La2Mg17 (space group R-3m) by PET-OMat-S (machine-learned potential) → E_form -0.07 eV/atom
K3SbTe4 (space group I-43m) by PBE+D4 → lowest zone-center optical phonon frequency (negative if imaginary) 28.68 cm^-1